Simulation summary

Ru in P63/mmc, free-standing 1.17 nm thick (10-10) film, 10 atomic layers, both faces Ru-terminated and cut 0.78 Å above the next layer, with 8.7 O atoms/nm² adsorbed in an ordered layer on the top face by r2SCAN (remark: magnetic here, unlike the bulk, perhaps spuriously) -> perpendicular offset Δz of O above the highest-lying atom of the film 0.97 Å, minimum distance between adsorbed O and its nearest Ru neighbor 2.00 Å